PbHfS<sub>3</sub> [R3c], -1.6% biaxial strain in the (0001) plane by DFT (PBEsol) => mean electron mass 0.36 electron masses
Ga<sub>4</sub>Se<sub>3</sub>S [P6<sub>3</sub>mc], at 6 GPa by rev-vdW-DF2 => mean electron mass 0.35 electron masses
CdZnSe2 [P3m1] by DFT (r2SCAN) => mean electron mass 0.11 electron masses
B3P2As [P3m1] by LDA (VWN) => mean electron mass 0.31 electron masses
bismuth diselenide (BiSe<sub>2</sub>) [C2/m], -1.2% uniaxial strain along [010] by r2SCAN+D3(BJ) => mean electron mass 0.22 electron masses
PbGe<sub>3</sub>SSe<sub>3</sub> [Cm] by DFT (r2SCAN) (remark: doubtful: it relaxed to a cell whose proportions differ from the given one's by over 8%) => mean electron mass 0.23 electron masses
indium(II) selenide (InSe), 2D form by DFT (PBEsol) => mean electron mass 0.17 electron masses
rhombohedral Lu<sub>6</sub>MoO<sub>12</sub>, -3% uniaxial strain along [0001], other dimensions held by DFT (PBEsol) (remark: doubtful) => mean electron mass 3.78 electron masses
Nb<sub>4</sub>Co<sub>4</sub>SiGe<sub>3</sub> [P-43m], on the lattice of V4Co4SiGe3 by DFT (PBEsol) => mean electron mass 0.20 electron masses
LiSbO<sub>2</sub> [P4/nmm] by MGGAC => mean electron mass 0.29 electron masses
B<sub>5</sub>AlN<sub>4</sub>As<sub>2</sub> [R3] by GFN1-xTB (tight binding) => mean electron mass 0.64 electron masses
Mg<sub>2</sub>CdHgTe<sub>4</sub> [I-4], +3% biaxial strain in the (001) plane by GLLB-SC => mean electron mass 0.16 electron masses
RaBi<sub>2</sub>O<sub>6</sub> [P-31m], on the lattice of RaSb2O6 by hybrid DFT (HSE06) => mean electron mass 0.40 electron masses
Sb<sub>2</sub>S<sub>2</sub>Se [R-3m] by r2SCAN+D3(BJ) => mean electron mass 0.20 electron masses
Ba<sub>2</sub>SnI<sub>6</sub> [R-3m] by r2SCAN+rVV10 => mean electron mass 0.48 electron masses
C<sub>6</sub>H<sub>6</sub>Se<sub>6</sub> [P2<sub>1</sub>/c], on the lattice of C6H6S6 by PBEsol+D3 (remark: doubtful) => mean electron mass 1.18 electron masses